First-principles data

[DFT (r2SCAN)] monoclinic InGa3N4 (Pm): average bond length from N to its 4 closest atoms = 2.005 Å